DFT results

DD-RSH-CAM run on zinc-blende AlP (space group F-43m), Cu on Al's site finished: minimum Cu–P interatomic distance in charge state 0 = 2.33 Å, displacement of Cu from the lattice site in charge state 0 = 0.13 Å, minimum Cu–P interatomic distance in charge state -1 = 2.37 Å, displacement of Cu from the lattice site in charge state -1 = 0.01 Å, minimum Cu–P interatomic distance in charge state -2 = 2.33 Å, displacement of Cu from the lattice site in charge state -2 = 0.01 Å